Simulation summary

formula & space group & method & remark & result \\
\hline
C6H14MgN8O14 & P-1 & r2SCAN+rVV10 & - & H 1s PDOS per atom integrated over occupied states 0.4; mean energy of the filled hydrogen 1s states measured from the valence band edge -6.25 eV \\
AuLa$_{6}$Ge$_{2}$ & Immm & DFT (r2SCAN) & - & shortest Ge–Ge bond length 2.51 Å; nearest-neighbour bond length d(La–Ge) 3.05 Å; nearest-neighbour bond length d(La–Au) 3.17 Å \\
Ruddlesden-Popper Cu$_{2}$K$_{3}$F$_{7}$ & - & hybrid DFT (HSE06) & - & calculated band gap E$_{g}$ 2.64 eV \\
Ba3Fe2AlO9 & P-3m1 & r2SCAN+U & - & nearest-neighbour bond length d(Al–O) 1.96 Å; nearest-neighbour bond length d(Fe–O) 1.97 Å; nearest-neighbour bond length d(Ba–O) 2.79 Å \\
SnCaLi & P$\bar{6}$m2 & DFT (r2SCAN) & metallic, and in good metals electrons carry most of the heat & electronic thermal conductivity from the Wiedemann–Franz law at 300 K 14 W/m·K; B/G 1.23; longitudinal elastic wave velocity (v$_{l}$) 4.48 km s⁻¹; v$_{t}$ 2.80 km s⁻¹; average speed of sound 3.08 km s⁻¹; θ$_{Debye}$ 314 K; κ$_{min}$ 0.66 W/m·K \\
Sc4Pt2Sn & P63/mmc & DFT (r2SCAN) & - & total DOS at the Fermi energy calculated with SOC 0.35 per eV per atom \\
FrFeSe$_{2}$O$_{8}$ & R$\bar{3}$ & r2SCAN+U & - & atomic volume 17.1 Å^3/atom \\
Sn$_{3}$Mg$_{5}$K$_{2}$ & I4/mmm & DFT (r2SCAN) & - & reflectance at a wavelength of 450 nm 54 %; reflectance at a wavelength of 550 nm 56 %; reflectance at a wavelength of 633 nm 53 %; reflectance at a wavelength of 650 nm 52 % \\
InAg$_{2}$CsCl$_{6}$ & R3 & r2SCAN+rVV10 & - & hull distance 60 meV atom⁻¹; cohesive energy 3.07 eV per atom; mass density 4.21 g/cc \\
La2ScCrS6 & P21/c & DFT (r2SCAN) & - & hole effective mass perpendicular to the ab plane 0.36 m₀; m$_{h}$* along a 1.5 m₀; effective hole mass parallel to b 2.1 m₀ \\
InZn$_{2}$TiHf & Amm2 & DFT (r2SCAN) & - & electronic density of states at the Fermi level N(E$_{F}$) 0.47 per eV per atom \\
PtNa$_{2}$Se$_{3}$ & C2/m & DFT (r2SCAN) & - & Pt 5d PDOS per atom integrated over occupied states 8.4; mean energy of the filled platinum 5d states measured from the valence band edge -3.53 eV; Se 4p PDOS per atom integrated over occupied states 4.7; mean energy of the filled selenium 4p states measured from the valence band edge -2.34 eV \\